Computed values

formula  space group  case  functional  remark  result
tetragonal rutile SnO<sub>2</sub>  -  -  DFT-PBEsol  -  Sn self-force constant along the softest principal axis 18.6 eV/Å²; on-site force constant of Sn along the intermediate principal axis 22.7 eV/Å²; largest eigenvalue of the on-site force-constant matrix of Sn 31.2 eV/Å²
BN  F-43m  B-site Sn, charge +1  DFT-HSE06  from a small supercell, whose images affect the defect strongly  onsite force constant Φ<sub>ii</sub> of the tin atom along any direction 48.4 eV/Å²
zinc-blende GaSb  -  Ga-site Sn, charge +1  DFT-HSE06  -  onsite force constant Φ<sub>ii</sub> of the tin atom along any direction 9.7 eV/Å²
MgO  Fm-3m  Mg-site Sn, neutral  DFT-PBEsol  -  onsite force constant Φ<sub>ii</sub> of the tin atom along any direction 13.3 eV/Å²
β-Ga<sub>2</sub>O<sub>3</sub>  -  Ga-site Sn, octahedral Ga site, charge +1  DFT-PBEsol  -  Sn self-force constant along the softest principal axis 21.3 eV/Å²; on-site force constant of Sn along the intermediate principal axis 28.0 eV/Å²; largest eigenvalue of the on-site force-constant matrix of Sn 31.2 eV/Å²
monoclinic HfO<sub>2</sub>  P2<sub>1</sub>/c  Hf-site Sn, neutral  DFT-HSE06  -  Sn self-force constant along the softest principal axis 20.5 eV/Å²; on-site force constant of Sn along the intermediate principal axis 24.6 eV/Å²; largest eigenvalue of the on-site force-constant matrix of Sn 26.2 eV/Å²